Computed values

crystal	system	method	remark	result
shorted capacitor of wurtzite Al0.67Sc0.33N (0001) on Pt(111) and under Ti-ended TiN(111)	8 cation planes thick, ordered alloy with zigzag chains of the rarer cation, fcc Pt and rock-salt TiN strained to fit the film, abrupt single-domain model, polarized toward the top interface	r2SCAN+rVV10	not checked against measurements; the top electrode is strained by up to 5.6%	out-of-plane polarization change ΔPz from the layered hexagonal phase to the film-center structure at zero field 105.9 μC/cm²; displacement field D in the middle of the film 105.5 μC/cm²; εzz at the film center (relative to bulk at the same in-plane lattice) -0.1 %
4H-SiC	Mo substitutional on C (MoC), 4H phase, off-center Mo_C(h) in the +2 charge state, akin to a vacancy-interstitial complex, without electron-phonon scattering, orientationally averaged	HSE06 (partly with r2SCAN force constants) + T-matrix and Boltzmann transport	the same calculation in r2SCAN missed its lab check on dopants that give free carriers; the defect's scattering is probably a little low; from a small supercell, whose images affect the defect strongly	number density of defects degrading the 300 K lattice thermal conductivity by 10% 1.5e+18 cm⁻³; number density of defects degrading the 300 K lattice thermal conductivity by 50% 2.2e+19 cm⁻³
the reaction cyclo[C(CC)CCH(O)CHCHCH]* + O* → cyclo[C(CC)CCH(O)CCHCH]* + OH* on Mo(111)	-	harmonic transition-state theory on r2SCAN+rVV10//rev-vdW-DF2	the same calculation in rev-vdW-DF2 missed its lab check on barriers	log10(kf/s⁻¹) at 200 °C, per site at unit coverages -5.6; log10(kf/s⁻¹) at 300 °C, per site at unit coverages -2.4; log10(kf/s⁻¹) at 400 °C, per site at unit coverages -0.1; common logarithm of the rate constant of the back reaction in s⁻¹ per site, at 300 °C and unit coverages 3.7
gas-phase reaction AlH2(vinyl) → AlH3 + C2H2	-	CCSD(T)//PBE0-D3(BJ)	not checked against measurements	single-step barrier height in enthalpy at 298 K 186.0 kJ/mol
the gas-phase ion-pair formation e⁻ + GaH2(PH3) → GaH(PH3)⁺ + H⁻ + e⁻	-	B2GP-PLYP-D3(BJ)//ωB97X-D3(BJ)	not checked against measurements	0 K thermochemical limit for the reaction 8.58 eV
hydroxylated (101) face of α-cristobalite SiO2 with 4.9 OH nm⁻² present as single silanols	band of the Si-O stretch of OH bonded to Si (mixed with the motion of the slab's own bonds; bend of OH bonded to Si; one mode per cell) at the reacting site before the step O-HfCl3* + N2H4 → O-HfCl2(NHNH2)* + HCl (earlier: HfCl4 binds at O-H and loses Cl as HCl), cell area 1.6 nm²	DFT (PBEsol)	not checked against measurements	IR band intensity per simulation cell (electric field along the surface normal) 2.7 km/mol
the reaction Ta(CH3)2* + H* → Ta(CH3)* + CH4* on N-terminated ε-TaN(10-11)	-	RPBE//rev-vdW-DF2	this method puts whole depositions too far uphill	ΔE_rxn (species adsorbed separately) 0.77 eV
a-InGaZnO4 (cooling rate 3 K/ps)	Zn atom (bonded to 4 O; 2.86 Å from the defect) at interstitial H (charge +1; as a hydroxyl; nearest metals Zn at 2.5 Å, In at 2.6 Å, Ga at 2.9 Å, Zn at 2.9 Å and Zn at 3.1 Å)	HSE06 on r2SCAN geometries	such values missed their lab check; a learned potential made the glass; includes a lasting rearrangement of the glass; the sign means little, as η is near 1	QCC C_Q for Zn-67 42.8 MHz
Si(111), with one OH on each top Si atom	reaction O-H* + MoO2Cl2 → O-MoO2Cl* + HCl (first ligand exchange), 1.15 nm² cell	r2SCAN+rVV10	not checked against measurements	adsorption energy of the reactant before it reacts (negative values mean binding) -0.97 eV; overall reaction energy, from separated reactants to separated products -0.39 eV; ΔE_rxn from the separated reactants to the adsorbed products, prior to desorption -0.77 eV; E_des (product) 0.37 eV
hydrogenated amorphous SiC with 42 atomic percent hydrogen (simulated as Si40C44H60)	one HCl molecule, closest guest–host pair H···H at 0.96 Å, in one cell's bottleneck centred 1.48 Å from the nearest atom of the glass without the guest	PBE0-D3(BJ) on r2SCAN+rVV10 geometries	not checked against measurements; the glass is a bond-switching model; for the intact gas, which may also react with the glass; the gas reacts beyond the saddle	permeation energy barrier ΔE_perm (top of the easiest pathway through the glass, with the free gas as zero) 2.20 eV; migration barrier from the lowest-energy site to the highest saddle point on the most favorable path through the glass 2.04 eV
amorphous Ga2O3	O atom (bonded to 3 Ga; 1.54 Å from the defect) at interstitial H (charge -1; as a hydroxyl; nearest metals Ga at 2.4 Å, Ga at 2.5 Å, Ga at 2.5 Å, Ga at 2.6 Å and Ga at 2.7 Å)	DFT (r2SCAN)	such values missed their lab check; a learned potential made the glass; metals trap two of the electrons, and in HSE06 such forms are almost never as stable as charge +1; includes a lasting rearrangement of the glass	¹⁷O NMR quadrupolar coupling parameter C_Q 4.32 MHz; quadrupolar asymmetry 0.25
gaseous GaH2(NHMe)	name: dihydrido(methylamido)gallium	r2SCAN-D4//ωB97X-D3(BJ)	not checked against measurements	adiabatic IP 8.25 eV